First-principles data

## Sc₆Sn₂SiTe₃ in #12, at p = 1 GPa
DFT (PBEsol) results
remark: without LO-TO splitting
top optical phonon: 311 cm-1

## MnCuAl₂ in #123
DFT-LDA results
remark: without LO-TO splitting
top optical phonon: 381 cm-1

## Sn2SiGe5 in Cm, +3% biaxial strain in the (001) plane
r2SCAN meta-GGA results
energy relative to the unstrained cell: 17.28 meV/atom
mean in-plane stress, positive in tension: 3.479 GPa

## LaAgIn₅ in #123
HSE06 hybrid DFT results
volume: 26.0 Å³/atom

## BaHfV₂O₈ in #164
DFT (PBEsol) results
elastic constant C33: 99.39 GPa
elastic constant C44: 25.35 GPa
Poisson's ratio (Hill average): 0.323
longitudinal speed of sound in a polycrystal: 4.834 km/s
transverse speed of sound in a polycrystal: 2.474 km/s
elastic Debye temperature: 325.4 K

## WNi₃ in #221
r2SCAN meta-GGA results
density of states within about 0.2 eV of the Fermi level: 1.101 states/eV per atom
mean Fermi velocity: 1.941 10⁵ m/s
spin polarisation near the Fermi level: 77.29 %
largest spin moment on one atom: 0.732 μB

## Sn₃SiGe₄ in #6
GFN1-xTB (tight binding) results
volume: 26.8 Å³/atom

## Ti₂WNbC₄ in #99
r²SCAN+SOC results
volume: 10.5 Å³/atom

## Ba₂GeSe₄ in #40, -1.6% biaxial strain parallel to (001)
r2SCAN meta-GGA results
longest distance from Ba to its first shell of neighbours: 3.922 Å
strain normal to the (001) plane: 1.222 %

## AlIn₅SbAs₅ in #1
MACE-MPA-0 (machine-learned potential) results
shear modulus (Hill average): 17.19 GPa
Young's modulus (Hill average): 45.36 GPa
highest zone-centre vibration of the computed cell: 270.0 cm⁻¹
energy of mixing from In6SbAs5 and Al6SbAs5 in the Cm structure: 10.25 meV/atom
Poisson's ratio (Hill average): 0.319
Vickers hardness (empirical estimate): 2.595 GPa

## Mg₂InN in #194
DFT-LDA results
remark: doubtful: it includes the strain energy of another functional's geometry
energy of formation: -0.63 eV/atom

## Ca2MgAl3 in R-3m
PET-MAD-S 1.6 (machine-learned potential) results
volume: 22.8 Å³/atom